C18H6S3 in P21
functional: r2SCAN+rVV10
ΔE(VB1–VB2): 0.03 eV

CsAc(CO3)2 in C2/c
functional: r2SCAN
ΔE(VB1–VB2): 0.00 eV

Cu2 Na1 Se4 V1 in P-42m
functional: r2SCAN+rVV10
ΔE(VB1–VB2): 0.39 eV

Al1 P2 Rb1 Se7 in C2
functional: r2SCAN+rVV10
ΔE(VB1–VB2): 0.03 eV

C10H4Br4N2 in P-1
functional: r2SCAN+rVV10
ΔE(VB1–VB2): 0.05 eV

LiAgV2O4F4 in P2/c
functional: r2SCAN
ΔE(VB1–VB2): 0.00 eV

rhombohedral Lu6UO12
functional: r2SCAN
ΔE(VB1–VB2): 0.00 eV

Cd5ZnO6 in C2/m
functional: r2SCAN
ΔE(VB1–VB2): 0.00 eV

C10H18N4O2 in P2_12_12
functional: r2SCAN+rVV10
ΔE(VB1–VB2): 0.14 eV

B3 Ca4 Nd1 O10 in Cm
functional: r2SCAN
ΔE(VB1–VB2): 0.17 eV

Ba3 Ca2 Mo2 O12 Sr1 in P-4m2
functional: r2SCAN
ΔE(VB1–VB2): 0.00 eV

C16H12ClNO3 in P-1
functional: r2SCAN+rVV10
ΔE(VB1–VB2): 0.35 eV